Simulation summary

the aqueous cleavage of the Si-C bond of Si(OH)F2-CH2SiH3 (a cluster model of SiC or SiCO) by HF with H3O⁺, 3 further explicit waters, etchant at 1 mol/L, its parts already together, associative path / r²SCAN-D4/SMD//B3LYP-D4 (remark: this method missed its lab check) / complexation free energy at 25 °C (reactant complex minus separated reactants) 21.8 kJ mol⁻¹ / free energy of TS1 (Si–F formation with H transfer) relative to the isolated reactants at 25 °C 47.7 kJ mol⁻¹ / relative Gibbs energy of the intermediate adduct (25 °C, separated reactants taken as zero) 34.2 kJ mol⁻¹ / G(TS2) − G(separated reactants), Si–O forming, Si–C breaking, H transfer, 25 °C 135.0 kJ mol⁻¹ / relative Gibbs energy of the post-reaction complex (25 °C, separated reactants as zero) -59.4 kJ mol⁻¹
reaction Hf(NH3)CpCl2* → Hf(HCl)(NH2)CpCl* on Hf/N-terminated HfN(100) / rev-vdW-DF2 (remark: this method puts whole depositions too far uphill) / reaction energy with each species adsorbed separately 1.39 eV
fluorinated monoclinic HfO2(-111), with 18.3 F per nm², surface F atom (bonded to 2 Hf; 0.3 Å below the adsorbate-free surface's top heavy atom; one of 2 alike) beside intact adsorbed AlCl3, coverage 0.76 per nm² / r²SCAN ΔSCF on r²SCAN+rVV10 geometries (remark: its lab check passed, but had no case like this; the surface is metastable, as it has a lower form; a bond of the surface opens) / F 1s core ionization energy (relative to the vacuum level of the surface with no adsorbate, calibrated using one experimental peak) 692.33 eV
CoSi2 (No. 225), Sn on Si's site near Si on Co's site / r²SCAN (remark: not checked against measurements) / E_f − E_f(Sn_Co) -0.39 eV
P on Cl's site in free-standing monolayer ZrNCl (β) / rev-vdW-DF2 (remark: a further charge may be stable) / lowest-energy charge state for a mid-gap Fermi level 0.00 e
clean Mo(110) surface, one impact of a neutral 50 eV Ar atom, incident at 55° from the normal, on a line that passes 1.26 Å from Mo at the top and 1.00 Å from Mo at the top, slab at 0 K, at the moment of the greatest force on the projectile / RPBE on r²SCAN geometries (remark: not checked against measurements; one trajectory, not a mean) / potential energy referenced to the undisturbed surface and a distant projectile 19.60 eV
alpha-cristobalite SiO2 (101) surface carrying 4.9 × 10¹⁴ single silanols/cm², band of the antisymmetric Hf-Cl stretch of Cl bonded to Hf (one mode per cell) at the reacting site before the step O-HfCl3* + NH3 → O-HfCl2(NH2)* + HCl (earlier: HfCl4 binds at O-H and loses Cl as HCl), 1.6 nm² cell / rev-vdW-DF2 (remark: not checked against measurements; less sure, as it couples to atoms that were held) / per-cell infrared absorption intensity for light polarized normal to the surface 3.1 km/mol
cubic Y2O3 (No. 206), Ni(Y), on the Y site with 6 O neighbours at a mean 2.28 Å, net spin 1 μB at charge 0 and 2 μB at charge -1 / HSE / (0/1−) defect level above the top of the valence band 1.33 eV / (0/1−) defect level below the bottom of the conduction band 4.33 eV